{"compound": "anatase titania", "space_group": "I4_1/amd", "system": "interstitial Cr atom (Cr_{i})", "method": "DFT (r2SCAN)", "chromium Bader net charge at a total defect charge of +6 [e]": 2.27, "chromium Bader net charge at a total defect charge of +5 [e]": 2.15, "chromium Bader net charge at a total defect charge of +4 [e]": 2.00, "chromium Bader net charge at a total defect charge of +3 [e]": 1.81, "chromium Bader net charge at a total defect charge of +2 [e]": 1.51}
{"compound": "bare Cr2O3(01-12) surface", "system": "top Cr atom (originally bonded to 5 O) carrying 1 hfac (the surface has 1 H on its O atoms), 1.32 nm² supercell", "method": "r2SCAN+rVV10", "net Bader charge on the Cr atom [e]": 1.85, "total net charge on the ligands (Bader) [e]": -0.80, "distance the Cr atom is displaced outwards [Å]": 0.09, "shortest Cr-surface bond distance, d_min [Å]": 1.91, "number of surface atoms still bonded to the Cr atom": 5}